Computed values

We ran HSE06 with spin-orbit coupling on NaBiSe2 in P41212 and found that its calculated band gap is 0.93 eV. We ran r2SCAN on Cs2ZrO3 in Cmcm and found that its net magnetic moment is 0.00 μB/atom.